DFT results

Crystal, Space group, System, Theory, Result
Ti2Al2C3, "C2/m, No. 12", -, optB88-vdW, average DOS within approximately ±0.2 eV of the Fermi level 0.398 states/eV per atom
La2TiZnAs2O2, "P-4m2, No. 115", uniaxial [100] strain of -1.5%, PBEsol, average DOS within approximately ±0.2 eV of the Fermi level 0.530 states/eV per atom; E_strained − E_unstrained 1.687 meV atom⁻¹; stress along the uniaxial loading direction (positive for tension) -1.985 GPa